Calculated properties

According to rev-vdW-DF2//r²SCAN+rVV10, the etch step (*O)3Si(OH) + HF(g) + NH3(g) → (*O)3SiF + H2O(g) + NH3(g) (HF replacing OH, with NH3 as the proton's relay) on OH-covered amorphous SiO2 (4.1 nm⁻²) (site with one Si atom initially bonded to four O atoms (1.59, 1.61, 1.64, 1.65 Å), 1.45 nm² surface cell) (remark: not checked against measurements; a proton is already shared or passed in the adsorbed state; one patch of a glass that a learned potential made; one site of one small amorphous model; the surface is metastable, as it has a lower form) has a coadsorption energy of the two molecules before reaction (negative = bound) of -1.81 eV.